We ran vdW-DF2 on MnFe$_{3}$Al$_{2}$ in Cmmm, No. 65 (at 2 GPa) and found that its near-Fermi-level density of states (DOS, window half-width ≈ 0.2 eV) is 0.980 states/eV per atom, its spin polarization P close to the Fermi level is 39.68 % and its largest single-site spin moment (m$_{max}$) is 1.466 μ_B.
We ran GLLB-SC on Sn3Si3N8 in C2 and found that its CBM effective mass is 0.28 m0.
When Cd2SnZn2Te5 in Cm is calculated with HSE06 (remark: doubtful: the cells may differ in a second way, such as a distortion that only some of them made, so their differences needn't come from the stated change), the computed bandgap is 1.4 eV.
When Ti2Cl3Br3 in Amm2 (+1.5% biaxial strain in the (010) plane) is calculated with PBEsol+DMFT, the maximum dynamically screened moment of a d shell in the paramagnetic state is 0.566 μ_B, the maximum instantaneous local moment of a d shell is 1.436 μ_B and the mass enhancement factor is 1.679.
When Ti$_{3}$PtS$_{4}$Te$_{4}$ in P2/m, No. 10 (on the lattice of Hf3PtS4Te4) is calculated with vdW-DF-cx, the near-Fermi-level density of states (DOS, window half-width ≈ 0.4 eV) is 0.457 states/eV per atom.
We ran r2SCAN on HfZr$_{2}$Rh$_{3}$ in Immm, No. 71 and found that its largest Hf–ligand distance in the first coordination shell is 2.725 Å.
When ordered LaNi$_{2}$Ga$_{0.5}$Al$_{1.5}$ in P$\bar{4}$m2, No. 115 (on the lattice of La2Pt4GaAl3) is calculated with PBEsol, the near-Fermi-level density of states (DOS, window half-width ≈ 0.2 eV) is 0.964 states/eV per atom.
We ran PBEsol on V$_{3}$Cr$_{5}$ in P4/mmm, No. 123 (-1% biaxial strain in the (110) plane) and found that its near-Fermi-level density of states (DOS, window half-width ≈ 0.2 eV) is 0.610 states/eV per atom, its strain energy is 3.429 meV/atom and its mean biaxial stress (tension positive) is -4.071 GPa.
When PbCd$_{3}$SeTe$_{3}$ in Pmm2, No. 25 (-0.5% biaxial strain in the (001) plane) is calculated with LDA, the computed bandgap is 0.9 eV.
We ran HSE06 on SrCo$_{2}$SiGe in I4mm, No. 107 (on the lattice of SrRh2SiGe) (remark: doubtful: the cell isn't fully relaxed) and found that its computed bandgap is 0.0 eV.
We ran HSE06 on cementite-type Cr$_{3}$C and found that its near-Fermi-level density of states (DOS, window half-width ≈ 0.4 eV) is 0.434 states/eV per atom.
When Ir$_{3}$Pd$_{2}$Cu in P$\bar{3}$m1, No. 164 (at 3 GPa) is calculated with MACE-MPA-0 (machine-learned potential), the cell volume per atom is 14 Å3/atom.
We ran HSE06 on Nb2MoO8 in Cmm2 (at 5 GPa) and found that its CBM effective mass is 1.36 m0.
We ran SevenNet-l3i5 (machine-learned potential) on MnFe$_{6}$Ge$_{6}$ in P6/mmm, No. 191 (+2% uniaxial strain along [11-20]) and found that its cell volume per atom is 14 Å3/atom.
When MoGaO$_{4}$ in Cmmm, No. 65 is calculated with BEEF-vdW, the formation enthalpy is -1.9 eV/atom.
When Sc2RhCu in Fm-3m is calculated with PBEsol, the bulk modulus K is 124 GPa.